- Cd2PbRb2S4 (C2/m): DFT-HSE06 computed electronic band gap 2.43 eV
- CuNa2SbS4 (I-42m): DFT-PBEsol computed electronic band gap 0.56 eV
- Sn2Y2La2O (I4/mmm): HISS computed electronic band gap 0.00 eV
- YCaSi2 (Amm2): DFT-HSE06 computed electronic band gap 0.00 eV
- In4S3SeTe2 (R3m), at the lattice parameters of Sb4S3SeTe2: HSE06+D3(BJ) computed electronic band gap 0.00 eV
- Ag2GaBS4 (I-4): DD-r2SCANH computed electronic band gap 3.13 eV
- akimotoite (MgSiO3), [0001] axis strained by +4.5%, remaining dimensions unchanged: PBEsol+D3(BJ) computed electronic band gap 5.53 eV [experiment: unstrained MgSiO3 (enstatite, Pbca): band gap 8.8 eV (300 K, normal-incidence specular reflectance)]
- AgRe3 (Cmmm): DFT-r2SCAN computed electronic band gap 0.00 eV
- AlB3N3Sb (R3m), at the lattice parameters of AlB3N3As: DFT-r2SCAN computed electronic band gap 0.00 eV
- YScIn2N4 (P-42m): RS-DDH computed electronic band gap 1.88 eV
- Pd3TeSe (R3): TM computed electronic band gap 0.00 eV
- PtAl3Mo2W2 (Cmm2), at the lattice parameters of W2Mo2Ir3Pt: DFT-r2SCAN computed electronic band gap 0.00 eV
- BSe (R-3m), +0.8% biaxial strain in the (0001) plane: GW (G₀W₀@r2SCAN) computed electronic band gap 2.81 eV
- Ni2RuSi3 (P4/mmm), at the lattice parameters of RuNi2Ga3: MVS computed electronic band gap 0.00 eV
- TaCo2Al (Fm-3m), -1.5% uniaxial strain along [110]: DFT-HSE06 computed electronic band gap 0.00 eV
- AgPdN2 (R-3m), at the lattice parameters of PdAgO2: DFT-r2SCAN computed electronic band gap 0.00 eV